Computed values

[r2SCAN+SOC] Ba4HfS6 [R-3c]: valence-band spin splitting = 0.00 meV, spin-splitting coefficient αVB = 0.00 eV Å, conduction-band spin splitting = 0.00 meV, CB spin-splitting coefficient α = 0.00 eV Å
[r2SCAN+SOC] ZnSbI [No. 63]: valence-band spin splitting = 0.00 meV, spin-splitting coefficient αVB = 0.00 eV Å, conduction-band spin splitting = 0.00 meV, CB spin-splitting coefficient α = 0.00 eV Å